Computed values

r2SCAN+rVV10 with HSE06 band edges predicts that cubic YH2(111)/cubic CeO2(111) (remark: this method failed a lab check: a barrier's change between two metals on one substrate) has an electron barrier of 0.752 eV and a hole barrier of 2.73 eV.
r2SCAN+rVV10 with HSE06 band edges predicts that cubic ScAs(100)/cubic InP(110), coincidence cell 2 (remark: this method failed a lab check: a barrier's change between two metals on one substrate) has an electron barrier of 0.203 eV and a hole barrier of 1.18 eV.
r2SCAN+rVV10 with HSE06 band edges gives P63/mmc Zr2InN(0001) on I-42d AgInS2(101) (remark: this method failed a lab check: a barrier's change between two metals on one substrate) an electron barrier of 0.113 eV and a hole barrier of 1.34 eV.
r2SCAN+rVV10 with HSE06 band edges gives trigonal ZrTe2(0001)/hexagonal GaN(10-10) (remark: this method failed a lab check: a barrier's change between two metals on one substrate) an electron barrier of 1.86 eV and a hole barrier of 1.34 eV.
r2SCAN+rVV10 with HSE06 band edges predicts that tetragonal TiAl3(001)/cubic MgRh2O4(100) (remark: this method failed a lab check: a barrier's change between two metals on one substrate) has an electron barrier of 1.76 eV and a hole barrier of 1.36 eV.
r2SCAN+rVV10 with HSE06 band edges predicts that Imma BaAg2(011) on C2/m NiPS3(001) (remark: this method failed a lab check: a barrier's change between two metals on one substrate) has an electron barrier of 0.975 eV and a hole barrier of 2.02 eV.
r2SCAN+rVV10 with HSE06 band edges predicts that monoclinic Pd7Se2(100)/trigonal La2O2S(0001) (remark: this method failed a lab check: a barrier's change between two metals on one substrate) has an electron barrier of 2.18 eV and a hole barrier of 1.90 eV.
r2SCAN+rVV10 with HSE06 band edges gives Fm-3m Pt(110) on Pm-3m TlCl(110), fit 2 (remark: this method failed a lab check: a barrier's change between two metals on one substrate) an electron barrier of 0.824 eV and a hole barrier of 1.44 eV.